thorium oxytelluride (ThOTe) (space group P4/nmm, tetragonal) / r²SCAN / field gradient Vzz (Th): 26.2 ×10²¹ V/m² / field gradient's asymmetry (Th): 0.00 / quadrupole coupling size (Th): 1968 MHz / highest NQR line (Th): 590 MHz / field gradient Vzz (O): 0.163 ×10²¹ V/m² / field gradient's asymmetry (O): 0.00
RhPd2Au (space group R-3m) / r²SCAN / mean Bader basin volume (Rh): 14.8 Å³ / mean Bader basin volume (Pd): 15.0 Å³ / mean Bader basin volume (Au): 16.8 Å³
C<sub>12</sub>H<sub>18</sub>IN (space group P2<sub>1</sub>, monoclinic) / r2SCAN+rVV10 shifted to the HSE06 gap / onset of direct absorption at 1 per μm: 4.50 eV / calculated onset above band gap: 0.03 eV / onset of direct absorption at 10 per μm: 4.60 eV / direct absorption at 589 nm: 0.00 per μm / efficiency of an ideal solar cell 0.5 μm thick by direct absorption: 0.0 %
Cr<sub>4</sub>InLiO<sub>8</sub> (space group F-43m, cubic) / r2SCAN+U / largest spin moment within a sphere: 2.42 μB / best other order less best altermagnet: -1.9 meV per magnetic atom